{"compound": "Fe3Si4 (iron silicide)", "space_group": "C2/m, No. 12", "system": "(010) slab, 3.6 Å slab", "method": "SevenNet-l3i5 (machine-learned potential)", "surface energy [J/m²]": 2.1}
{"compound": "(100) intermetallic TaRh2 surface", "space_group": "Cmmm, No. 65", "system": "5.8 Å slab", "method": "DFT-LDA", "remark": "doubtful: it includes the strain energy of another functional's geometry", "surface energy [J/m²]": 3.3}
{"compound": "Ta3Mo", "space_group": "P21/m", "system": "(010) surface, 4.6 Å film", "method": "BEEF-vdW", "remark": "doubtful: it includes the strain energy of another functional's geometry", "surface energy [J/m²]": 2.7}
{"compound": "(010) double perovskite CoLa2O6Pt surface", "system": "5.8 Å slab", "method": "DFT (PBEsol)", "surface energy [J/m²]": 0.9}